Computed values

According to SevenNet-l3i5 (machine-learned potential), orthorhombic MgNiIn [Pnma] has a G_H of 21.43 GPa, an aggregate Young's modulus Y (VRH) of 58.14 GPa, a Poisson's ratio (Hill) of 0.356, a longitudinal acoustic velocity (polycrystalline average) of 4.094 km s⁻¹, a v_t (polycrystal) of 1.935 km s⁻¹ and an elastic-constant Debye temperature T_D of 242.4 K.

According to PET-OMat-S (machine-learned potential), Sr3CaHf4Sb8 [R-3m] has a G_H of 26.13 GPa, an aggregate Young's modulus Y (VRH) of 67.21 GPa, a second-order elastic constant C11 of 83.93 GPa, a second-order elastic constant C12 of 27.76 GPa, a second-order elastic constant C13 of 43.42 GPa and a second-order elastic constant C33 of 74.74 GPa.